SevenNet-l3i5 (machine-learned potential) gives La incorporated on the Pu sublattice (La$_{Pu}$) in PuIr$_{2}$ (Fd$\bar{3}$m) (1 in every 8 substituted) a ΔE$_{sub}$ of 0.03 eV.

PET-OMat-S (machine-learned potential) gives Sn incorporated on the Cr sublattice (Sn$_{Cr}$) (site 1 of 2) in TiCrN$_{2}$ (P$\bar{3}$m1) (1 in every 12 substituted) (remark: not the ground state) a ΔE$_{sub}$ of 3.45 eV.